| formula | space group | functional | surface energy [J/m2] |
|---|---|---|---|
| (010)-oriented monoclinic molybdenum(IV) oxide surface | P21/c | DFT (r2SCAN) | 1.68 |